{"compound": "Ir2ScB2(105) slab", "space_group": "I4/mmm, tetragonal", "method": "r2SCAN", "work function [eV]": 3.80}
{"compound": "scandium aluminate perovskite(100) slab", "space_group": "Pnma, orthorhombic", "method": "r2SCAN", "surface energy [J/m²]": 1.82}
{"compound": "Mg23Ce6Si", "space_group": "Fm-3m, cubic", "method": "r2SCAN", "bulk modulus [GPa]": 39}
{"compound": "W2MnB2", "space_group": "P4/mbm", "method": "r2SCAN", "net magnetic moment [μB per atom]": 0.00}
{"compound": "elpasolite AlLiNa2H6", "method": "the RPA on a reaction (on r2SCAN's orbitals)", "mean energy to give off all its H2 by the RPA [eV per molecule]": 0.94}
{"compound": "HfSr2S4(010) slab", "space_group": "Pbca, orthorhombic", "method": "r2SCAN+rVV10", "surface energy [J/m²]": 0.63}
{"compound": "AlRh4Fe3", "space_group": "P4/mmm, tetragonal", "method": "r2SCAN+DMFT at 600 K with a fixed double counting, paramagnetic", "paramagnet's gap by DMFT [eV]": 0.0, "largest instantaneous local moment along one axis by DMFT [μB]": 3.08, "paramagnet's largest lasting local moment along one axis by DMFT [μB]": 2.94}
{"compound": "C15 Laves phase Ir2Ce", "method": "r2SCAN", "volume [Å³ per atom]": 18.2}